Simulation summary

Within GGA-PBEsol, H at the Σ9 (221)[1-10] symmetric tilt grain boundary in fcc Cu (1.3 solute atoms per nm²) (remark: the same calculation in r2SCAN missed its lab check) is found to have a segregation energy from its most stable site in bulk Cu (negative if bound) (most stable site) of -0.18 eV.